Simulation summary

We ran rVV10 on PtSe2O8 in C2/m, no. 12 (remark: doubtful: it relaxed to a cell whose proportions differ from the given one's by over 8%) and found that its bulk modulus is 21 GPa.
We ran GGA-PBEsol on GaYZnSe2STe in P1, no. 1 and found that its bulk modulus is 38 GPa.
We ran PET-OMat-S (machine-learned potential) on SnCdAgCuSTe3 in P1, no. 1 and found that its bulk modulus is 43 GPa.
We ran r2SCAN meta-GGA on CoMn3Rh2Ti6 in I4mm, no. 107 and found that its bulk modulus is 201 GPa.
When Al4MoTi3 in C2/m, no. 12 is calculated with PET-OMAD-S (machine-learned potential), the bulk modulus is 127 GPa.
We ran GGA-PBEsol on AgNaC2 in P4/mmm, no. 123 and found that its bulk modulus is 42 GPa.
We ran GGA-PBEsol on GaMo2C in P-6m2, no. 187 and found that its bulk modulus is 232 GPa.
When PtCdAg2 in P-6m2 is calculated with SevenNet-0 (machine-learned potential), the bulk modulus is 109 GPa.
We ran GFN1-xTB (tight binding) on B2NP in I-42d, no. 122 and found that its bulk modulus is 243 GPa.
When ordered CsLi2As0.5Sb0.5 in Pmm2, no. 25 is calculated with PET-MAD-S 1.6 (machine-learned potential), the bulk modulus is 16 GPa.
We ran Stillinger-Weber (force field) on ordered Zn0.25Cd0.75Se0.25S0.5Te0.25 in Cm, no. 8 and found that its bulk modulus is 61 GPa.
When HfTiSe2Te2 in P-3m1 is calculated with optB88-vdW, the bulk modulus is 32 GPa.
When ordered CsK0.5Rb0.5O2Cl in Cm, no. 8 is calculated with MACE-MPA-0 (machine-learned potential), the bulk modulus is 15 GPa.
When ordered Na0.5Li0.5NbS2 in P-3m1, no. 164 is calculated with GGA-PBEsol, the bulk modulus is 87 GPa.
When SrZnSb in P63/mmc is calculated with PET-OMAD-S (machine-learned potential), the bulk modulus is 42 GPa.
We ran SevenNet-0 (machine-learned potential) on Au3Ir in Pm-3m, no. 221 and found that its bulk modulus is 164 GPa.
When Al3Ir3Zr2HfMg3 in Imm2, no. 44 is calculated with PET-OMAD-S (machine-learned potential), the bulk modulus is 141 GPa.
When ordered PdTe1.75Se0.25 in P3m1, no. 156 is calculated with GGA-PBEsol, the bulk modulus is 70 GPa.
When ordered In0.8Ga0.2P0.8As0.2 in I-4m2, no. 119 is calculated with PET-OMat-S (machine-learned potential), the bulk modulus is 58 GPa.
When GaTi3B in Pm-3m, no. 221 is calculated with PET-OMat-S (machine-learned potential), the bulk modulus is 128 GPa.
We ran PET-OMat-S (machine-learned potential) on Ti4Co2Al5Ga in I4/mmm and found that its bulk modulus is 124 GPa.
When SnC2N2O2 in P-1, no. 2 is calculated with rVV10, the bulk modulus is 21 GPa.
When Al2B2SbAs3 in Cm, no. 8 is calculated with MACE-MPA-0 (machine-learned potential), the bulk modulus is 77 GPa.
We ran PET-OMat-S (machine-learned potential) on MnZn4 in Im-3m (remark: not the ground state) and found that its bulk modulus is 53 GPa.